| Compound | Symmetry | System | Method | Remark | Result |
|---|---|---|---|---|---|
| beta-Ga2O3 | C2/m | P on O's site, on the 4i site with 3 Ga neighbours at a mean 1.87 Å, with the pure elements as reservoirs | rev-vdW-DF2 with HSE06 band edges | an unsure finite-size correction; not checked against measurements | formation energy with the Fermi level at midgap 4.35 eV; favored charge state for the Fermi level at the gap center 5 e |
| aqueous oxidation of the Si-Sb bond of SiH2(OH)-SbH2 (a cluster model of antimony-doped silicon) by H2O2 with F⁻ | - | nonconcerted oxidation, 3 additional explicit H₂O, 1 M preformed etchant complex | r2SCAN-D4/SMD//B3LYP-D4 | this method missed its lab check; the change with temperature is unreliable | log10(k_Eyring/s⁻¹) per bond at 80 °C with 1 mol/L pre-associated etchant 3.2 |